[r2SCAN ΔSCF on r2SCAN+rVV10 geometries] fluorinated anatase TiO2(101) slab with F densities of 5.2 nm⁻² (terminal) and 5.2 nm⁻² (bridging), surface Ti atom (bonded to 2 F and 4 O, and to O of the adsorbate; 1.5 Å below the adsorbate-free surface's top heavy atom) beside intact adsorbed EtOH, 0.86 nm⁻² coverage (remark: its lab check passed, but had no case like this; less sure for a transition metal in a compound): initial-state component of the Ti 2p3/2 binding energy shift with respect to the substrate line = 0.41 eV